InAu$_{2}$PdCo (P3m1) by SCAN (remark: not the ground state) -> density of states within about 0.2 eV of the Fermi level 0.452 states/eV per atom, spin polarisation near the Fermi level -23.29 %, largest spin moment on one atom 2.056 μB
HgTl$_{2}$Te$_{2}$ (P2$_{1}$/m) by SG4 -> density of states within about 0.2 eV of the Fermi level 0.427 states/eV per atom
φ-In$_{2}$Ag (I4/mcm), biaxial ε$_{∥}$ = -3%, (110) plane by HISS -> density of states within about 0.2 eV of the Fermi level 0.285 states/eV per atom, mean in-plane stress, positive in tension -2.565 GPa
Al$_{3}$PdCo$_{2}$ (P4/mmm) by DFT (PBEsol) -> density of states within about 0.2 eV of the Fermi level 0.369 states/eV per atom, shear modulus (Hill average) 96.21 GPa, Young's modulus (Hill average) 245.9 GPa, elastic constant C11 325.4 GPa, elastic constant C12 85.71 GPa, elastic constant C13 151.4 GPa
Ga$_{2}$YLaSi$_{2}$ (P$\bar{3}$m1) by hybrid DFT (HSE06) -> density of states within about 0.2 eV of the Fermi level 0.144 states/eV per atom
Ir4Ni (R-3m), -1% biaxial strain in the (0001) plane by r2SCAN+rVV10 -> density of states within about 0.2 eV of the Fermi level 1.076 states/eV per atom, energy relative to the unstrained cell 6.902 meV/atom, mean in-plane stress, positive in tension -8.374 GPa
HfTiMoZn (P4mm) by optB88-vdW -> density of states within about 0.2 eV of the Fermi level 0.926 states/eV per atom, mean Fermi velocity 3.308 10⁵ m/s
GeSiC (P3m1), [0001] axis strained uniaxially by -3% by GFN1-xTB (tight binding) -> density of states within about 0.2 eV of the Fermi level 0.162 states/eV per atom, energy relative to the unstrained cell 9.737 meV/atom, uniaxial stress, positive in tension -6.922 GPa